| Formula | Space group | Case | Theory | Result |
|---|---|---|---|---|
| Pb$_{3}$Sn$_{3}$SSe$_{5}$ | P3m1, No. 156 | $\mathrm{In_{Sn}}$ center (site 2 of 3), 1 in 12 | PET-OMat-S (machine-learned potential) | substitutional energy 0.1 eV |
| LaCuIrGe$_{2}$ | I-4m2, No. 119 | (100) surface, 6.3 Å film | DFT-r2SCAN | density of states within about 0.2 eV of the Fermi energy 0.468 states/eV per atom |
| Sr$_{2}$CaNbO$_{6}$ | P2$_{1}$/c, No. 14 | neutral $\mathrm{V_{O}}$ center (site 2 of 3), 40-atom cell, from the pure elements | SevenNet-0 (machine-learned potential) | E$_{form}$ -1.0 eV |
| Ba$_{2}$InGaO$_{5}$ | Cm, No. 8 | - | DFT-HSE06 | ρ$_{calc}$ 6.161 g cm⁻³; mean nearest-neighbour distance 2.095 Å; a 11.39 Å; cell parameter along the b axis 4.207 Å; lattice parameter c 6.293 Å; angle β between the conventional lattice vectors a and c 105.5 degrees |